Calculated properties

We ran r2SCAN+rVV10 on GeSiSe₄ (space group #82) and found that its volume is 26.3 Å³ per atom.

When Sr₂Sb₂O₂Se₃ (space group #15) is calculated with an independent-particle absorption spectrum (r2SCAN+rVV10, shifted to HSE06's gap), the birefringence at 589 nm is 2.227, the refractive index at 589 nm is 3.88 and the calculated height of the onset of absorption above the band gap is 0.09 eV.